Calculated properties

According to PBEsol, Zn3Mg2S5 (C2) has a shear modulus (Hill average) of 25.94 GPa, a Young's modulus (Hill average) of 69.20 GPa, a Poisson's ratio (Hill average) of 0.334, a longitudinal speed of sound in a polycrystal of 5.631 km/s, a transverse speed of sound in a polycrystal of 2.812 km/s and an elastic Debye temperature of 343.2 K.

According to EAM (force field), Ni3Co4 (Immm) has a shear modulus (Hill average) of 111.2 GPa, a Young's modulus (Hill average) of 288.9 GPa, a Poisson's ratio (Hill average) of 0.299, a longitudinal speed of sound in a polycrystal of 6.869 km/s, a transverse speed of sound in a polycrystal of 3.675 km/s and an elastic Debye temperature of 535.7 K.

At the SevenNet-0 (machine-learned potential) level, Mn2LiNaCl6 (R3) shows a shear modulus (Hill average) of 9.42 GPa, a Young's modulus (Hill average) of 24.64 GPa, a highest zone-centre vibration of the computed cell of 235.3 cm⁻¹, an energy of mixing from NaMnCl3 and LiMnCl3 in the R-3 structure of 2.720 meV/atom, a Poisson's ratio (Hill average) of 0.308 and a longitudinal speed of sound in a polycrystal of 3.623 km/s.

According to MACE-MPA-0+D3(BJ) (machine-learned potential), RbKZn2P2 (P-3m1) has a shear modulus (Hill average) of 23.36 GPa, a Young's modulus (Hill average) of 58.18 GPa, an elastic constant C11 of 108.1 GPa, an elastic constant C12 of 44.01 GPa, an elastic constant C13 of 13.76 GPa and an elastic constant C33 of 39.36 GPa.